{"compound": "Al1 Cu1 Mg2 Te4", "space_group": "#82", "method": "r²SCAN", "G-modulus [GPa]": 19, "Young's modulus [GPa]": 49}